DFT results

When Pb$_3$Si$_5$ [Pmm2, #25] ((001) plane strained biaxially by -1%) is calculated with r2SCAN, the lattice parameter a is 4.017 angstrom, the unit-cell edge length b is 4.202 angstrom, the c-axis length is 12.62 angstrom, the density is 5.941 g/cm3, the average distance from each atom to its closest neighbor is 2.493 angstrom and the minimum distance from Si to its nearest neighbors is 2.382 angstrom.